First-principles data

With r²SCAN, we obtain for Al6 Co1 Rh5 (space group Cmmm, No. 65) an elastic Debye temperature of 543.4 K.
Calculations on Pt1 Ru5 W2 (space group Amm2, No. 38) with PBEsol yield an elastic Debye temperature of 483.4 K.
Calculations on Ba1 La1 Mg1 Sr1 Te4 (space group P2/m, No. 10) with r²SCAN yield an elastic Debye temperature of 204.4 K.
Calculations on I4 Na2 Sn1 (space group Cmmm, No. 65) with PBEsol yield an elastic Debye temperature of 123.2 K.
With PBEsol, we obtain for Al5 Ga1 Ir6 (space group Cmmm, No. 65) an elastic Debye temperature of 377.6 K.
Calculations on Al1 As3 B1 Ga1 (space group Cm, No. 8) with PET-OMAD-S (machine-learned potential) yield an elastic Debye temperature of 394.6 K.
With PET-OMat-S (machine-learned potential), we obtain for As3 In7 P2 Sb2 (space group Cm, No. 8) an elastic Debye temperature of 229.7 K.
Calculations on Au1 Mn5 Pt4 (space group P4/mmm, No. 123) with PBEsol (remark: not the ground state) yield an elastic Debye temperature of 291.6 K.